Calculated properties

orthorhombic Ta₄Ge (Pmn2₁, orthorhombic)
functional: r2SCAN
mean atomic volume: 17 Å³/atom

monoclinic Ca₅Zr₃Ge₆SiTeO₂₈ (Pm, monoclinic)
functional: r2SCAN
mean atomic volume: 11 Å³/atom

rhombohedral Y₃Rh₂Sb₃ (R3m, rhombohedral)
functional: r2SCAN
magnetization M: 0.0 μB per atom

Zn2RhIr3S8 (P-43m)
functional: HSE06
HSE06 bulk modulus: 122 GPa
HSE06 shear modulus G: 56 GPa
elastic modulus E at the HSE06 level: 146 GPa

triclinic AuPSe₄ (P-1, triclinic)
functional: rev-vdW-DF2
magnetization M: 0.0 μB per atom

monoclinic HfTi₂O₆ (P2/c, monoclinic)
functional: r2SCAN
E_f: -3.5 eV/atom

orthorhombic CsFeO₂ (Pbca, orthorhombic)
functional: HSE06
computed band gap: 4.8 eV

monoclinic K₂Ba₂SCl₄ (Cm, monoclinic)
functional: r2SCAN
mean atomic volume: 32 Å³/atom